{"formula": "FeCl2", "case": "2D slab", "xc": "PET-OMat-S (machine-learned potential)", "E_f [eV atom⁻¹]": -0.9}
{"formula": "KSrI3", "sg": "P4/mbm, tetragonal", "xc": "HSE06@PBE", "calculated energy gap [eV]": 4.3}
{"formula": "GaAlAsSb", "sg": "Pmm2, orthorhombic", "xc": "r2SCAN", "calculated minimum vertical band gap [eV]": 0.596}
{"formula": "monoclinic HfO2", "case": "+2.4% biaxial strain in the (001) plane", "xc": "r2SCAN+rVV10", "remark": "doubtful", "harmonic average of the effective mass of holes over crystal directions [mₑ]": 2.437}
{"formula": "WSi3O8", "sg": "Cmmm, orthorhombic", "xc": "PBE", "softest optical mode frequency at q = 0 (negative if unstable) [cm^-1]": 191.1}
{"formula": "In3GaSe3S", "sg": "P3m1, trigonal", "case": "+1.5% biaxial strain in the (0001) plane", "xc": "PET-OMat-S+D3(BJ) (machine-learned potential)", "V/N [Å³ per atom]": 28}
{"formula": "NiSi", "sg": "Pmmn, orthorhombic", "xc": "PBEsol", "N(E) within ~0.2 eV of E_F [states/eV per atom]": 0.276, "average Fermi velocity [10⁵ m/s]": 5.912}
{"formula": "MoReS4", "sg": "R3m, rhombohedral", "case": "at 1.5 GPa", "xc": "vdW-DF-cx", "calculated energy gap [eV]": 0.0}
{"formula": "Ta3NbO10", "sg": "Pm, monoclinic", "xc": "r2SCAN+D3(BJ)", "harmonic average of the effective mass of holes over crystal directions [mₑ]": 2.051}
{"formula": "WMoS4", "case": "2D slab", "xc": "r2SCAN", "E_vac − E_CBM [eV]": 4.2}
{"formula": "HfSnO4", "sg": "P-4m2, tetragonal", "xc": "HSE06", "calculated energy gap [eV]": 3.4}
{"formula": "CdI2-type MgI2", "sg": "P-3m1", "case": "-1% biaxial strain in the (0001) plane", "xc": "PBE+D3(BJ)", "strain along the (0001) plane normal [%]": 0.553}
{"formula": "Cs2PbCdCl6", "sg": "P4/mmm", "case": "+1% biaxial strain in the (001) plane", "xc": "PBE", "harmonic average of the effective mass of holes over crystal directions [mₑ]": 0.263}
{"formula": "Cs3Rb3O2Br2", "sg": "Fmmm", "case": "+3% biaxial strain in the (001) plane", "xc": "SevenNet-l3i5 (machine-learned potential)", "E(ε) − E(0) [meV atom⁻¹]": 6.452, "mean in-plane stress (negative in compression) [GPa]": 0.848}
{"formula": "NbZrSi2O8", "sg": "I-4m2, tetragonal", "case": "-1.5% biaxial strain in the (110) plane", "xc": "PET-OMAD-S (machine-learned potential)", "V/N [Å³ per atom]": 11}
{"formula": "MgZn4S3Se2", "sg": "R3m", "case": "-1.2% uniaxial strain along [1-100]", "xc": "AM05", "electron effective mass [mₑ]": 0.15}